Simulation summary

The (110) surface of Hf2RuZn [P4/mmm] (6.8 Å film) was studied in r²SCAN, where its WF equals 4.3 eV.